Simulation summary

When the As_Ga–v_Ga center in gallium arsenide (Q = -2, S = 1/2, point group ~Cs) is calculated with DD-PBE0 on HSE06 geometries, the total arsenic spin population is 0.81 electrons and the total gallium spin population is 0.19 electrons.